First-principles data

formula  space group  system  method  remark  result
surface reaction SiH₃N(C(CH₃)(NCH(CH₃)₂))(CH(CH₃)₂)(ads) → SiH₂N(C(CH₃)(NCH(CH₃)₂))(CH(CH₃)₂)(ads) + H(ads) on Cu(111)  -  -  optB88-vdW//rev-vdW-DF2  the same calculation in rev-vdW-DF2 missed its lab check; a lower, chelated state may have been missed  activation energy from the adsorbed reactant 0.06 eV
amorphous 5:1:6 indium-gallium-zinc oxide  -  In atom (neighbours O at 2.04, 2.05 and 2.31 Å; H at 2.13 Å; nearest metal Zn at 2.97 Å; 2.1 Å from the defect) with the most spin in its sphere at an O vacancy holding one H (charge 0; as H on metal; the missing O was bonded to 1 In, 1 Ga and 1 Zn; nearest metals Ga at 2.0 Å, In at 2.1 Å, Zn at 2.5 Å, Zn at 3.3 Å and Zn at 3.7 Å)  r2SCAN  a learned potential made the glass; it may ionize in a larger cell; this form is never the stable one in HSE06  s-like net spin within the atom's PAW radius 0.159 electrons; p-orbital spin population in the atom's PAW sphere 0.099 electrons; atomic d spin population ρd within the PAW radius -0.004 electrons
gas-phase protonolysis TS for MoOCl₃I + HI → MoOCl₂I₂ + HCl  -  singlet pathway  ωB97X-D3(BJ)  -  breaking Mo–Cl bond length 2.54 angstrom; Mo-Cl Mayer bond order (breaking bond) 0.72; breaking H–I bond length 1.70 angstrom; H-I Mayer bond order (breaking bond) 0.73; interatomic distance R(Mo-I) of the incipient bond 2.98 angstrom; BO_Mayer(Mo–I) of the forming bond 0.57
ZrN  Fm-3m  P trapped at a vacancy of N  PBEsol on rescaled r2SCAN geometries  not checked against measurements  log₁₀(N_vac/N_host) for a trapped P fraction of 0.5 at T = 100 °C -77.1; log₁₀(N_vac/N_host) for a trapped P fraction of 0.5 at T = 400 °C -42.5; log₁₀(N_vac/N_host) for a trapped P fraction of 0.5 at T = 800 °C -26.4
amorphous InGaZnO4  -  reaction Ga-O + H2O → Ga-OH + H-O of one molecule with one Ga-O bond, at one 1.91 Å bond picked for a low transition state, with the attacked Ga bonded to 5 O, and the leaving O to 2 Ga and 1 In at angles of 104° and 105° to the bond  r2SCAN+rVV10  not checked against measurements; a learned potential made the glass; other bonds change too; the search is unsure in glasses with a metal  insertion energy of the intact molecule from the gas phase to a site beside the bond in the empty glass -1.22 eV
solution-phase oxidation of the Ge-Ge linkage of GeH(GeH₃)(SiH₃)-GeH₃ (a molecular cluster representing SiGe) by CH3C(O)OOH in water  -  single-step oxidation in 1 M etchant, 3 extra water molecules treated explicitly  ωB97M-V/C-PCM//B3LYP-D4  this method missed its lab check; B3LYP-D4 and ωB97M-V disagree, so the saddle may be misplaced; probably too high, as this functional overestimates saddles with a long O-O bond; ωB97M-V's barriers for Ge and SiGe are far above those from measured etch rates  log10(k_Eyring/s⁻¹) per bond at 25 °C with 1 mol/L etchant -16.0
α-cristobalite SiO₂(101) surface with 4.9 single silanol groups per nm²  -  band of the umbrella of CH3 bonded to Si (3 modes per cell) at the reacting site before the step O-SiMe3* + MoO2Cl2 → O-MoO2Cl* + SiMe3Cl (earlier: SiMe3(NMe2) binds at O-H and loses NMe2 as HNMe2), computational cell 1.6 nm² in area  rev-vdW-DF2  such values missed their lab check in r2SCAN+rVV10  intensity-weighted band centre (harmonic) 1243 cm⁻¹
Si₂CN₄  Aea2  substitutional zirconium impurity at the carbon site, at chemical potentials of -4.49 eV (Zr) and 0 eV (C) with respect to the elemental reference phases  r2SCAN with HSE06 band edges + a polaron self-interaction correction  the host itself is unstable; the chemical potentials are unsure; not converged with the cell's size; not checked against measurements  formation energy at the VBM for charge state +1 2.16 eV
Cr at the Σ7 (321)[-111] symmetric tilt grain boundary in bcc Mo  -  substituting for Mo 2.0 Å from the boundary plane, one solute atom per 0.93 nm²  r2SCAN  this method missed its lab check  energy change on moving the solute from a substitutional site in bulk Mo to the segregation site -0.11 eV
β-Ga2O3  C2/m  N on O's site next to a vacancy of Ga, on the Ga site with 4 O neighbours at a mean 1.84 Å and the O site with 3 Ga neighbours at a mean 1.87 Å, net spin 0 μB at charge +2 and 1 μB at charge +1  HSE06  one charge is never the lowest (negative U); the same atoms are lower as another defect; it has rearranged away from the named sites; the host also self-traps holes; such barriers missed their lab check, and real ones can be far lower  classical activation energy for hole capture at charge +1, from the CC diagram 0.18 eV; activation barrier for capture of a hole at charge +1, Marcus model 0.15 eV
the gas-phase abstraction Ru(MeCp)2 + H → Ru(cyclo[C(CH2)CHCHCHCH])(MeCp) + H2  -  -  transition-state theory with Eckart tunneling on PW6B95-D3(BJ)//ωB97X-D3(BJ)  not checked against measurements  log10 of the high-pressure-limit rate constant (cm³ molecule⁻¹ s⁻¹) at 100 °C -13.1; log10 of the high-pressure-limit rate constant (cm³ molecule⁻¹ s⁻¹) at 200 °C -12.5; log10 of the high-pressure-limit rate constant (cm³ molecule⁻¹ s⁻¹) at 300 °C -12.1; log10 of the high-pressure-limit rate constant (cm³ molecule⁻¹ s⁻¹) at 400 °C -11.7
missing O atom near the interface of amorphous ZrO₂ with amorphous Al₂O₃  -  1.9 Å deep in the a-Al₂O₃ layer measured from interface 1, bonded to 3 Al  HSE06  one site in one model; this method missed its lab check  isotropic part of the 27Al hyperfine tensor at the atom with the largest spin, charge state +1 422.4 MHz